1. Co₃AlO₆ (space group I4₁/amd): DD-r2SCANH calculated bandgap 3.37 eV
2. PbLa₂S₄ (space group I4̄2d): DFT-HSE06 calculated bandgap 2.79 eV
3. HfO₂ (space group I4/m): PBE0 calculated bandgap 6.84 eV; vs measured: HfO2 (phase not stated): band gap 5.68 eV (approximate value)
4. LaSc₃Te₆ (space group C2/m): DFT-HSE06 calculated bandgap 1.03 eV